According to r²SCAN+rVV10, an O atom (bonded to Mo) of intact adsorbed MoO2Cl2 on clean (111) surface of platinum (coverage 0.94 per nm²) (remark: partly dissociated, with a bond stretched by over 18%) has an interatomic distance between bonded O and Mo atoms of 1.68 Å and a vertical distance above the highest heavy atom of the adsorbate-free surface of 3.6 Å.